crystal & space group & method & rigidity modulus [GPa] & Young's modulus [GPa] & Poisson ratio & density ρ [g/cm3] & bulk modulus B [GPa] & elastic anisotropy (universal index) \\
\hline
Th7Ni3 & P63mc & r2SCAN & 28.4 & 75.6 & 0.33 & 11.5 & 74.5 & 0.04 \\
Ca4La2As3O2 & I4/mmm & r2SCAN & 42.0 & 105 & 0.25 & 4.54 & 68.8 & 0.43 \\
tetragonal SrRhGa6 & P4/mmm & r2SCAN & 33.6 & 88.1 & 0.31 & 6.62 & 77.9 & 0.13 \\
EuCuSb & P63/mmc & r2SCAN & 37.4 & 91.8 & 0.23 & 7.57 & 52.8 & 0.49 \\
rhombohedral Sc2Mg2C & R-3m & r2SCAN & 35.4 & 88.5 & 0.25 & 2.48 & 58.8 & 2.3 \\
orthorhombic Ta6Mn5Fe & Immm & r2SCAN & 115 & 298 & 0.30 & 13.9 & 246 & 0.33 \\
rhombohedral Sc2VAl3 & R-3m & r2SCAN & 72.5 & 173 & 0.20 & 3.38 & 94.9 & 0.12 \\
rhombohedral RbSmSe2 & R-3m & r²SCAN+rVV10 & 24.8 & 61.6 & 0.24 & 5.22 & 40.1 & 0.74 \\